Simulation summary

With r2SCAN + a Boltzmann size-effect model, we obtain for MnP-type palladium monosilicide (Pnma, no. 62) (single-crystalline, (010) top surface, in-plane current with I ⟂ [100], specularity parameter p = 0 at all surfaces) (remark: not checked against measurements; its bulk resistivity comes from a calculation that missed its lab check) a film resistivity ρ at t = 5 nm, T = 295 K of 27.9 μΩ-cm, a film resistivity ρ at t = 10 nm, T = 295 K of 22.8 μΩ-cm and a film resistivity ρ at t = 20 nm, T = 295 K of 19.7 μΩ-cm.
Calculations on LiPdIn2 (Fm-3m) ((111) top surface, current along [10-1], single crystal with fully diffuse surfaces) with r2SCAN + a Boltzmann size-effect model (remark: not checked against measurements; its bulk resistivity comes from a calculation that missed its lab check) yield a film resistivity ρ at t = 5 nm, T = 295 K of 23.8 μΩ-cm, a film resistivity ρ at t = 10 nm, T = 295 K of 16.8 μΩ-cm and a film resistivity ρ at t = 20 nm, T = 295 K of 13.0 μΩ-cm.
With r2SCAN + a Boltzmann size-effect model, we obtain for D022 tantalum trialuminide (single-crystalline D0_22 phase, (110) top surface, I ∥ [1-11], specularity parameter p = 0 at all surfaces) (remark: not checked against measurements; its bulk resistivity comes from a calculation that missed its lab check) a film resistivity ρ at t = 5 nm, T = 295 K of 69.5 μΩ-cm, a film resistivity ρ at t = 10 nm, T = 295 K of 50.0 μΩ-cm and a film resistivity ρ at t = 20 nm, T = 295 K of 38.4 μΩ-cm.
Calculations on ScGe2 (Cmcm) ((110) top surface, current along [001], single crystal with fully diffuse surfaces) with r2SCAN + a Boltzmann size-effect model (remark: not checked against measurements; its bulk resistivity comes from a calculation that missed its lab check) yield a film resistivity ρ at t = 5 nm, T = 295 K of 23.7 μΩ-cm, a film resistivity ρ at t = 10 nm, T = 295 K of 18.5 μΩ-cm and a film resistivity ρ at t = 20 nm, T = 295 K of 15.7 μΩ-cm.
With r2SCAN + a Boltzmann size-effect model, we obtain for B2 RhZn ((110) surface orientation, [001] transport direction, no grain boundaries, purely diffuse surface scattering) (remark: not checked against measurements; its bulk resistivity comes from a calculation that missed its lab check) a film resistivity ρ at t = 5 nm, T = 295 K of 11.2 μΩ-cm, a film resistivity ρ at t = 10 nm, T = 295 K of 8.15 μΩ-cm and a film resistivity ρ at t = 20 nm, T = 295 K of 6.39 μΩ-cm.
Calculations on D022 VNi<sub>3</sub> (I4/mmm, no. 139) (single-crystalline, (110) top surface, in-plane current with I ⟂ [1-11], specularity parameter p = 0 at all surfaces) with r2SCAN + a Boltzmann size-effect model (remark: not checked against measurements; its bulk resistivity comes from a calculation that missed its lab check) yield a film resistivity ρ at t = 5 nm, T = 295 K of 26.7 μΩ-cm, a film resistivity ρ at t = 10 nm, T = 295 K of 20.2 μΩ-cm and a film resistivity ρ at t = 20 nm, T = 295 K of 16.6 μΩ-cm.
With RPBE + a Boltzmann size-effect model, we obtain for B19 WIr (Pmma, no. 51) (orientation-averaged, single crystal, diffuse surface scattering (p = 0)) (remark: not checked against measurements; its bulk resistivity comes from a calculation that missed its lab check) a film resistivity ρ at t = 5 nm, T = 295 K of 20.2 μΩ-cm, a film resistivity ρ at t = 10 nm, T = 295 K of 16.1 μΩ-cm, a film resistivity ρ at t = 20 nm, T = 295 K of 13.9 μΩ-cm and a film resistivity ρ at t = 50 nm, T = 295 K of 12.7 μΩ-cm.
Calculations on CaCu5-type LaCu<sub>5</sub> (single-crystalline, (10-10) top surface, in-plane current with I ⟂ [0001], specularity parameter p = 0 at all surfaces) with r2SCAN + a Boltzmann size-effect model (remark: not checked against measurements; its bulk resistivity comes from a calculation that missed its lab check; the phonons aren't converged) yield a film resistivity ρ at t = 5 nm, T = 295 K of 46.0 μΩ-cm, a film resistivity ρ at t = 10 nm, T = 295 K of 40.0 μΩ-cm and a film resistivity ρ at t = 20 nm, T = 295 K of 36.7 μΩ-cm.
Calculations on TiRh<sub>3</sub> (Pm-3m, no. 221) ((001) surface orientation, [100] transport direction, no grain boundaries, purely diffuse surface scattering) with r2SCAN + a Boltzmann size-effect model (remark: not checked against measurements; its bulk resistivity comes from a calculation that missed its lab check) yield a film resistivity ρ at t = 5 nm, T = 295 K of 19.0 μΩ-cm, a film resistivity ρ at t = 10 nm, T = 295 K of 15.5 μΩ-cm and a film resistivity ρ at t = 20 nm, T = 295 K of 13.7 μΩ-cm.
Calculations on B2 PdCu (Pm-3m, no. 221) ((001) surface orientation, [100] transport direction, no grain boundaries, purely diffuse surface scattering) with r2SCAN + a Boltzmann size-effect model (remark: not checked against measurements; its bulk resistivity comes from a calculation that missed its lab check) yield a film resistivity ρ at t = 5 nm, T = 295 K of 20.1 μΩ-cm, a film resistivity ρ at t = 10 nm, T = 295 K of 12.4 μΩ-cm and a film resistivity ρ at t = 20 nm, T = 295 K of 8.08 μΩ-cm.
Calculations on Mg (I4/mmm) ((001) top surface, current in that plane and perpendicular to [100], single crystal with fully diffuse surfaces) with r2SCAN + a Boltzmann size-effect model (remark: in this method it relaxed into a higher symmetry; the lattice has imaginary phonons at 295 K in one or more functionals) yield a film resistivity ρ at t = 5 nm, T = 295 K of 9.99 μΩ-cm, a film resistivity ρ at t = 10 nm, T = 295 K of 7.11 μΩ-cm and a film resistivity ρ at t = 20 nm, T = 295 K of 5.33 μΩ-cm.
Calculations on nickeline (nickel arsenide) ((10-10) surface orientation, [-12-10] transport direction, no grain boundaries, purely diffuse surface scattering) with r2SCAN + a Boltzmann size-effect model (remark: not checked against measurements; its bulk resistivity comes from a calculation that missed its lab check; the lattice has imaginary phonons at 295 K in one or more functionals) yield a film resistivity ρ at t = 5 nm, T = 295 K of 22.3 μΩ-cm, a film resistivity ρ at t = 10 nm, T = 295 K of 18.8 μΩ-cm and a film resistivity ρ at t = 20 nm, T = 295 K of 17.0 μΩ-cm.
Calculations on β-tungsten monoboride (Cmcm, no. 63) (orientation-averaged, single crystal, diffuse surface scattering (p = 0)) with PBEsol + a Boltzmann size-effect model (remark: not checked against measurements; its bulk resistivity comes from a calculation that missed its lab check) yield a film resistivity ρ at t = 5 nm, T = 295 K of 20.5 μΩ-cm, a film resistivity ρ at t = 10 nm, T = 295 K of 16.8 μΩ-cm, a film resistivity ρ at t = 20 nm, T = 295 K of 14.9 μΩ-cm and a film resistivity ρ at t = 50 nm, T = 295 K of 13.9 μΩ-cm.
Calculations on ZrNi<sub>2</sub>Si<sub>2</sub> (I4/mmm, no. 139) (single-crystalline, (101) top surface, in-plane current with I ⟂ [010], specularity parameter p = 0 at all surfaces) with r2SCAN + a Boltzmann size-effect model (remark: not checked against measurements; its bulk resistivity comes from a calculation that missed its lab check) yield a film resistivity ρ at t = 5 nm, T = 295 K of 16.8 μΩ-cm, a film resistivity ρ at t = 10 nm, T = 295 K of 13.1 μΩ-cm and a film resistivity ρ at t = 20 nm, T = 295 K of 11.2 μΩ-cm.
With r2SCAN + a Boltzmann size-effect model, we obtain for ε-Au<sub>3</sub>In (upper face (010), I parallel to the (010) plane and ⊥ [100], single grain, diffuse surfaces (p = 0), lattice parameters with a less than b) (remark: not checked against measurements; its bulk resistivity comes from a calculation that missed its lab check) a film resistivity ρ at t = 5 nm, T = 295 K of 23.1 μΩ-cm, a film resistivity ρ at t = 10 nm, T = 295 K of 17.9 μΩ-cm and a film resistivity ρ at t = 20 nm, T = 295 K of 15.1 μΩ-cm.
With r2SCAN + a Boltzmann size-effect model, we obtain for CaCu<sub>2</sub>Si<sub>2</sub> (I4/mmm, no. 139) ((101) surface orientation, [010] transport direction, no grain boundaries, purely diffuse surface scattering) (remark: not checked against measurements; its bulk resistivity comes from a calculation that missed its lab check) a film resistivity ρ at t = 5 nm, T = 295 K of 24.2 μΩ-cm, a film resistivity ρ at t = 10 nm, T = 295 K of 17.0 μΩ-cm and a film resistivity ρ at t = 20 nm, T = 295 K of 13.1 μΩ-cm.